Calculated properties

1. amorphous HfOF₂, reaction Hf* + 4 F* + 2 Zn(C2H5)2(g) → Hf vacancy + HfF2(C2H5)2(g) + 2 ZnF(C2H5)(g) at a top Hf atom (originally bonded to 6 F), 1.39 nm² surface cell: rev-vdW-DF2//r2SCAN+rVV10 (remark: r2SCAN+rVV10 missed its lab check on which materials etch; one site of one small amorphous model) overall reaction energy per atom removed 4.43 eV
2. gas-phase dissociative ionization e⁻ + ScEt2(NH2) → ScEt2⁺ (rearranged) + NH2 + 2 e⁻: B2GP-PLYP-D3(BJ)//ωB97X-D3(BJ) (remark: not checked against measurements) Eth (thermochemical, 0 K) 9.75 eV
3. an O vacancy near the interface of SiO2 on Si0.75Ge0.25(110) strained to Si, 2.4 Å into the amorphous SiO2 from interface 1, at a site bonded to 2 Si, Fermi level at the VBM of Si0.75Ge0.25, against O2 molecules: HSE06 (remark: one site in one model; not converged with the cell's size; not checked against measurements) formation energy of the +2 charge state 7.92 eV
4. C [Fd-3m], In on C's site, net spin 1 μB at charge 0 and 0 μB at charge -1: HSE06 generalized coordinate change ΔQ, charge states 0/-1 0.49 amu^½ Å, maximum atomic displacement between charge states 0 and -1 0.03 angstrom
5. GaN(0001), with three Cl for every four top Ga atoms, one impact of a neutral 15 eV Ar atom, incident along the normal, aimed at a point 0.1 Å from the middle of the widest gap between the top atoms, on a line that passes 0.89 Å from Ga 0.1 Å below the top and 0.96 Å from N 0.7 Å below the top, slab at 0 K: r2SCAN molecular dynamics (remark: one trajectory, not a mean) final KE of the retained atoms (t = 267 fs) 5.01 eV, rise in the system's potential energy when the run ends at 267 fs 5.48 eV, E_diss (damping into the surrounding solid, end of the 267 fs run) 2.23 eV
6. gas-phase dissociative ionization e⁻ + Cu(OH)(iPr-amd) → Cu(iPr-amd) + OH⁺ + 2 e⁻, iPr-amd: N,N'-diisopropylacetamidinato: ωB97M-V//ωB97X-D3(BJ) (remark: not checked against measurements; the double hybrid and the other functionals disagree) Eth (thermochemical, 0 K) 16.14 eV
7. interstitial H near the interface of HfO2 on Si(001), 0.7 Å into the amorphous HfO2 from interface 1, the upper (001) face of Si against HfO2, bonded to 1 O at charge +1, bonded to 1 Hf + 1 Si at charge -1, Fermi level at the VBM of Si, against H2 molecules: r2SCAN (remark: one site in one model; not checked against measurements) formation energy of the -1 charge state 1.42 eV
8. an α-In2Se3-type monolayer of Ga2SeTe2 (Te-Ga-Se-Ga-Te from the bottom), in a form with sixfold metals and the middle anion centred (AbCaB), on its own relaxed lattice: LDA (remark: not checked against measurements; the gap closes away from the polar form, so it's sensitive to the k-mesh) energy relative to the polar phase 295.18 meV per 5-atom cell
9. 4H-silicon carbide, magnesium atom occupying a silicon lattice site adjacent to a vanadium atom occupying a silicon lattice site, 4H polytype, charge -2, spin 1/2, on the quasi-cubic site of Si and the quasi-cubic site of Si, about C1 symmetry, nucleus: Si with 4 C at 1.86 to 1.89 Å, 3.07 Å from the atom with the most spin, mean of 2 alike: PBEsol on HSE06 geometries (remark: the isotropic part lacks core polarization) isotropic part of the ²⁹Si hyperfine tensor -46.9 MHz, ²⁹Si anisotropic HFCC A_aniso (A∥ = A_iso + 2A_aniso) -1.63 MHz
10. c-boron arsenide, yttrium atom occupying a boron lattice site, charge state +2, off-center Y, free-carrier scattering neglected, defect concentration 1×10²⁰ cm⁻³: r2SCAN + T-matrix and Boltzmann transport (remark: this method missed its lab check on dopants that give free carriers; rough, as its electronic state depends on the k-points; sensitive to a small gap between the defect's levels) mean phonon scattering rate at 1.5 THz due solely to defect-induced IFC changes 3.1 ns⁻¹, mean phonon scattering rate at 2 THz due solely to defect-induced IFC changes 27 ns⁻¹, mean phonon scattering rate at 3 THz due solely to defect-induced IFC changes 64 ns⁻¹, mean phonon scattering rate at 4 THz due solely to defect-induced IFC changes 140 ns⁻¹, mean phonon scattering rate at 6 THz due solely to defect-induced IFC changes 98 ns⁻¹, mean phonon scattering rate at 8 THz due solely to defect-induced IFC changes 100 ns⁻¹
11. cubic RuTi [Pm3̄m, cubic], nickel diffusion via vacancies, substituting for Ru, as a complex with a vacant Ru site: PBEsol on r2SCAN geometries (remark: not checked against measurements; an upper bound; activation energies built on it missed their lab check) 3D migration barrier 3.99 eV, peak energy of the highest impurity–vacancy exchange step, measured from the most strongly bound impurity–vacancy pair 3.36 eV
12. (Mg, Mo) co-doped layered hexagonal GaN with 12.5% Mg and 4.17% Mo on the cation sites, layers held flat, fully relaxed, single Ga₄₀Mg₆Mo₂N₄₈ SQS: r2SCAN+rVV10 average Bader charge per Ga atom 1.69 e, average Bader charge per Mg atom 1.71 e, average Bader charge per Mo atom 2.27 e, average Bader charge per N atom -1.72 e
13. arsenic vacancy with an added oxygen atom near the interface of Al₂O₃ deposited on cation-terminated In₀.₅Ga₀.₅As(001), depth 2.0 Å in In₀.₅Ga₀.₅As from interface 1, upper cation-terminated In₀.₅Ga₀.₅As(001)/Al₂O₃ interface: HSE06 (remark: one site in one model; includes a wider rearrangement of the stack; not checked against measurements) E_pass (vs. O₂ molecules, EF at In₀.₅Ga₀.₅As midgap, exothermic if negative) -2.94 eV, passivation reaction energy (negative if exothermic) from H2O, releasing H2 (Fermi level at mid-gap of In0.5Ga0.5As) -0.33 eV
14. zinc-blende GaAs [F-43m], Si migration by the interstitial mechanism, path: the lowest for long-range travel, charge 0: HSE06 (remark: a rival form or path lies close; the same calculation in r2SCAN missed its lab check) migration volume ΔVm = ∂Em/∂P -2.4 Å^3, strain derivative of the migration barrier for biaxial strain in the (001) plane (tensile positive), minimum over orientations -15 meV/%, strain derivative of the migration barrier for biaxial strain in the (001) plane (tensile positive), maximum over orientations 68 meV/%, lowest (signed) strain coefficient of the migration energy among orientations, under uniaxial tension along [110] -11 meV/%, largest (most positive) strain coefficient of the migration energy among orientations, under uniaxial tension along [110] 38 meV/%
15. clean Ni(111), ordered monolayer of the alcohol C8H18O (R-OH → RO* + ½ H2, R = octyl): optB88-vdW on rev-vdW-DF2 geometries (remark: not checked against measurements; a small difference, which magnifies errors) energy change per molecule added on taking the packing density from 3.85 to 4.81 per nm² (negative if energy is released) -1.4 eV, energy change per molecule added on taking the packing density from 4.81 to 5.50 per nm² (negative if energy is released) -0.3 eV
16. aqueous-phase hydrolysis of the Si-O linkage by water in the Si(OH)F₂-OSiH₃ cluster representing SiO₂, 2 additional explicit water molecules, pure water, associative mechanism: B3LYP-D4/C-PCM (remark: this method missed its lab check) Gibbs free energy at 25 °C of the upper point relative to the lower point (points taken from the ωB97M-V barrier) 57.7 kJ/mol
17. hexagonal palladium silicide (Pd₂Si) [P6̄2m, hexagonal], tantalum atom occupying a palladium lattice site, most favorable crystallographically distinct site: optB86b-vdW on r2SCAN geometries (remark: not checked against measurements) dissolution energy of Ta with elemental bulk Ta and Pd as reference states 1.19 eV
18. Sr-substituted ZnO (P63mc, Zn-site dopant fraction 1.39%, dopant density 5.9×10²⁰ cm⁻³), neutral dopants in a periodic supercell, undoped r2SCAN lattice parameters, without SOC: r2SCAN (remark: not checked against measurements) ΔEV on doping (host-core aligned) 0.007 eV, Bloch character retained by the valence band edge 96 %, strontium character of the valence band edge 0.1 %, shift of the conduction band minimum on doping, referenced to the host atomic cores 0.047 eV, spectral weight retained by the conduction band edge 97 %, atom-projected weight of Sr at the conduction band edge EC 0.3 %
19. a-ZnSnO₃, reaction Zn-O + H2 → Zn-H + H-O of one molecule with one Zn-O bond, attack at Zn in 5-fold O coordination, breaking a typical 2.06 Å bond to O, which has 2 Sn and 2 Zn nearest neighbors and bond angles of 104°, 109° and 110° with that bond: PBE0-D3(BJ) on r2SCAN+rVV10 geometries (remark: a learned potential made the glass) calculated electronic gap of the cell at k = 0 before the gas molecule enters 3.16 eV, calculated supercell band gap at Γ with the unreacted molecule nearby 3.19 eV
20. the aqueous cleavage of the Si-O bond of Si(OH)3-OSi(OSiH3)3 (a cluster model of SiO2) by water, 3 further explicit waters, in pure water, associative path: ωB97M-V/SMD//B3LYP-D4 (remark: this method missed its lab check) maximum Gibbs energy rise from the reactants or any minimum to a later transition state at 25 °C 77.1 kJ/mol, decadic logarithm of the Eyring–Polanyi rate per bond in s⁻¹ at 25 °C in neat water -0.7
21. a-In-Zn-O (cation ratio In:Zn = 2:1), O atom (bonded to 3 In; 3.44 Å from the defect) at interstitial H (charge -1; as H on metal; nearest metals Zn at 1.6 Å, Zn at 1.8 Å, Zn at 2.9 Å, In at 2.9 Å and In at 3.1 Å): r2SCAN (remark: not checked against measurements; a learned potential made the glass; usually not the lowest form at this charge; without the cell's charged background, about 0.2 eV higher per unit of positive charge; with the core hole its sign may differ) O 1s XPS binding energy shift (initial-state approximation) referenced to the mean of all O sites in the defect-free film -0.21 eV, O 1s binding energy shift without final-state effects, relative to the same atom in the absence of the defect 0.04 eV
22. the aqueous cleavage of the Hf-O bond of Hf(OH)3-OTi(OH)3 (a cluster model of doped or mixed HfO2) by acid hydrolysis with H3O⁺, 3 further explicit waters, etchant at 1 mol/L, hydrolysis: PBE0-D3(BJ)/SMD//B3LYP-D4 (remark: this method missed its lab check; the metal has fewer neighbors than in many solids, so may react far more easily than its film; the metal may hold too few waters; ωB97M-V's barriers on metals are below measured ones; forms with a further bridge, which can be much lower, were left out) maximum Gibbs energy rise from the reactants or any minimum to a later transition state at 25 °C 72.7 kJ/mol, log10 of the Eyring rate constant per bond (s⁻¹) at 25 °C and 1 M etchant 0.1
23. reaction AlI3* → AlI2* + I* on Al-terminated γ-TiAl(110) precovered with 17.5 Al per nm², surface cell area 1.37 nm²: r2SCAN+rVV10//rev-vdW-DF2 (remark: the same calculation in rev-vdW-DF2 missed its lab check on clean surfaces' barriers; the slab's lower magnetic state isn't used; the clean surface's value is doubtful) ETS(covered) − ETS(clean), both relative to the gas phase 0.81 eV
24. otherwise H-terminated Si(111), band of the antisymmetric Si-H stretch of SiH2 bonded to Cl and Si (one mode per cell) at the reacting site after the step SiH2Cl2(g) → SiH2Cl* + Cl* (at two neighbouring top atoms (bare Si and bare Si)), cell area 1.2 nm²: rev-vdW-DF2 (remark: not checked against measurements; the product may have lower forms) absolute IR intensity A per cell (E-field perpendicular to the surface) 1.3 km/mol